Computed values

compound; space group; system; method; remark; total spin magnetic moment of the cell [μ_B]; max. atomic spin moment ms [μ_B]
Ruddlesden-Popper K₃Ni₂F₇; -; oxygen substitutional on fluorine (site 3 of 3), substitution level 1/14; LDA+U; not the ground state; 9; 1.910
zinc tungstate; #13; gold substitutional on zinc, substitution level 1/4; r²SCAN+D3(BJ)-ATM; -; 1; 0.502